## monoclinic MgSbSeSI (space group C2/m)
r2SCAN results
E_f: -0.89 eV atom⁻¹

## tetragonal CaAuMnSi₂ (space group I4̄m2)
r2SCAN results
E_f: -0.54 eV atom⁻¹

## cubic Nb₃CrRu₄ (space group Im3̄m)
r2SCAN results
E_f: -0.23 eV atom⁻¹

## rhombohedral Rb₄SnP₂ (space group R3̄m)
r2SCAN+SOC results
E_f: -0.22 eV atom⁻¹

## orthorhombic TaNb₂Ge₆ (space group C222)
vdW-DF3-opt1 results
E_f: -0.34 eV atom⁻¹

## orthorhombic ZrNbTi₂N₄ (space group Pmm2)
AM05 results
remark: doubtful: it includes the strain energy of another functional's geometry
E_f: -1.84 eV atom⁻¹

## NaNO2 (space group Amm2)
r2SCAN results
E_f: -0.88 eV atom⁻¹
observed: NaNO2 (Imm2): formation enthalpy -358.7 kJ/mol (298 K)

## triclinic Hf₂Ti₂Se₃S₅ (space group P1)
HSE06 results
remark: doubtful: it includes the strain energy of another functional's geometry
E_f: -1.51 eV atom⁻¹

## tetragonal Hf₂Pt₃ (space group I4/mmm)
LDA results
E_f: -1.12 eV atom⁻¹

## monoclinic LaYLuF₃Br₆ (space group Cm)
LDA results
remark: doubtful: it includes the strain energy of another functional's geometry
E_f: -2.87 eV atom⁻¹

## trigonal Zr₂S (space group P3̄m1)
RPA@r2SCAN results
E_f: -1.25 eV atom⁻¹

## hexagonal Sc₃ZnGa₃Ge₂ (space group P6̄2m)
AM05 results
E_f: -0.59 eV atom⁻¹

## orthorhombic Cs₂PdF₃Cl (space group Amm2)
WC results
E_f: -1.97 eV atom⁻¹

## NiAs-type scandium monotelluride (space group P6₃/mmc)
r2SCAN results
E_f: -1.35 eV atom⁻¹

## tetragonal MgZnRh₂N₂ (space group P4/mmm)
RPA@r2SCAN results
remark: doubtful: it includes the strain energy of another functional's geometry
E_f: 0.01 eV atom⁻¹

## monoclinic Ta₄AlGa₃B₄ (space group Cm)
SG4 results
E_f: -0.51 eV atom⁻¹

## orthorhombic Fe₃PtB₂ (space group Fmm2)
r2SCAN results
E_f: -0.18 eV atom⁻¹

## trigonal HfReS₂Te₂ (space group P3m1)
r2SCAN+rVV10 results
E_f: -0.62 eV atom⁻¹

## hexagonal TiHf₂B₆ (space group P6/mmm)
r2SCAN results
E_f: -1.07 eV atom⁻¹

## tetragonal strontium stannate (space group I4/mcm)
r2SCAN results
E_f: -2.48 eV atom⁻¹

## cubic ScHfCo₄ (space group F4̄3m)
PBEsol results
E_f: -0.39 eV atom⁻¹

## trigonal Sn₃S₂Se₂Te₂ (space group P3m1)
r2SCAN+rVV10 results
E_f: -0.34 eV atom⁻¹

## rhombohedral CdHfN₂ (space group R3̄m)
LAK results
remark: doubtful: it includes the strain energy of another functional's geometry
E_f: -0.91 eV atom⁻¹

## tetragonal PtNiCu₂ (space group P4/mmm)
HSE06 results
remark: doubtful: it includes the strain energy of another functional's geometry
E_f: -0.05 eV atom⁻¹